DFT results

HfInZr<sub>6</sub> (space group P-6m2) by r2SCAN-L → enthalpy of formation -0.10 eV per atom
Co<sub>4</sub>CuNi (space group R3), cobalt-site aluminum (next to 6 Co, 3 Cu and 3 Ni), 1 in 16 by r2SCAN+rVV10 → ΔE<sub>sub</sub> -0.91 eV
AmClO (space group P4/nmm), (101) face, 10.2 Å film by r²SCAN (remark: doubtful) → density of electronic states g(E) within roughly 0.2 eV on either side of the Fermi level 0.285 states/eV per atom, spin polarisation near the Fermi level 100 %
EuGe<sub>2</sub>Rh<sub>2</sub> (space group I4/mmm), (100) face, 4.1 Å film by HSEsol → spin polarisation near the Fermi level 3.65 %, highest spin magnetic moment among all atomic sites 6.948 Bohr magnetons